Calculated properties

orthorhombic C₂GeHf₄ [Cmcm] by r²SCAN => volume 15.6 Å³/atom
orthorhombic Mg₃N₄W [Pmn2₁] by an optimally tuned hybrid (PBE-based) => tuned share of exact exchange at short range 20.5 %, spread of the Wannier function that it's tuned on 1.64 Å²
cubic Fe₃Rh [Fm-3m] by r²SCAN => formation energy -0.14 eV/atom
Ti4Pb [I4/m], (110) surface by r²SCAN => work function 4.33 eV
KPt2S3 [R-3m] by r2SCAN+rVV10 => computed band gap 1.35 eV
tetragonal La₂MgNi₂ [P4/mbm] by r²SCAN => bulk modulus 57 GPa
NiGeAs [Pmn21] by r²SCAN => volume 15.6 Å³/atom
Mg2GeS4 [Pnma], P on S's site by r2SCAN, against HSE06's band edges => defect's donor level, below the conduction-band bottom 2.01 eV, defect's acceptor level, above the valence-band top 1.82 eV, defect's deepest level, from the nearer band edge 1.68 eV